amorphous-phase InGaZnO4, O atom (bonded to 1 Ga and 2 Zn; 3.71 Å from the defect) at interstitial H (charge -1; as a hydroxyl; nearest metals Zn at 2.4 Å, Zn at 2.4 Å, Zn at 2.5 Å, In at 2.7 Å and Ga at 2.8 Å) | r2SCAN (remark: not checked against measurements; a learned potential made the glass; metals trap two of the electrons, and in HSE06 such forms are almost never as stable as charge +1; includes a lasting rearrangement of the glass; without the cell's charged background, about 0.2 eV higher per unit of positive charge; with the core hole its sign may differ) | O 1s binding energy shift without final-state effects, relative to the O average in the defect-free film -0.41 eV | initial-state ΔBE(O 1s) vs. the same atom without the defect -0.07 eV